DFT results

[LDA] antimony telluride in R-3m: bulk modulus = 52 GPa; vs measured: bulk modulus = 44.8 GPa (single crystal)
[SevenNet-l3i5 (machine-learned potential)] Mo2TiC3 in P-6m2: bulk modulus = 331 GPa
[PBE] SnHgNAs in P3m1: bulk modulus = 56 GPa
[LDA] NaZrS2 in R3m: bulk modulus = 72 GPa
[PET-OMat-S (machine-learned potential)] GaIn3PSb2As in Pm: bulk modulus = 46 GPa
[SevenNet-0 (machine-learned potential)] FePt3 in Pm-3m, with the lattice vectors of Ni3Fe: bulk modulus = 1514 GPa
[PET-OMAD-S (machine-learned potential)] ordered W0.5Mo0.5N in Pmm2: bulk modulus = 342 GPa
[MEAM (force field)] hcp nickel: bulk modulus = 186 GPa; vs measured: Ni (fcc, Fm-3m): bulk modulus = 180 GPa (approximate value)
[MACE-MPA-0 (machine-learned potential)] ordered Ta0.5Nb0.5Se4 in P422: bulk modulus = 51 GPa
[MACE-MPA-0 (machine-learned potential)] ZrNb3C2N2 in Pm: bulk modulus = 291 GPa
[vdW-DF-cx] tin telluride in R-3m, with the lattice vectors of GeTe: bulk modulus = 84 GPa; vs measured: unstrained SnTe (cubic, Fm-3m): bulk modulus = 44.7 GPa (single crystal, 150 K, from single-crystal elastic constants)
[PET-OMAD-S (machine-learned potential)] K2S3 in Pnma: bulk modulus = 18 GPa